DFT results

Si₂GeO₆ in C222, +3% biaxial strain in the (100) plane
functional: rigid-ion Morse (force field)
volume per atom: 15.3 Å^3/atom

TaMoCo3Ni3 in Pm
functional: PET-OMat-S (machine-learned potential)
polycrystalline shear modulus in the Voigt-Reuss-Hill approximation: 107.8 GPa
Hill Young's modulus EH: 279.5 GPa
Poisson's ratio (Voigt–Reuss–Hill average): 0.297
longitudinal sound velocity vl (polycrystalline): 5.818 km s⁻¹
shear sound speed (polycrystalline): 3.127 km s⁻¹
elastic Debye temperature θD: 455.8 K

Ge₃Sn in R3m
functional: DFT (PBEsol)
volume per atom: 26.0 Å^3/atom

GeSb2Se4, sheet, -0.75% biaxial strain in its plane
functional: rev-vdW-DF2
energy relative to the unstrained structure: 0.912 meV/atom
mean in-plane 2D stress (positive = tensile): -0.960 N/m